First-principles data

We ran PBEsol on LiNa₃O₂ (P-4m2, No. 115) (remark: doubtful) and found that its hole mass (harmonic mean over directions) is 1.459 m_e.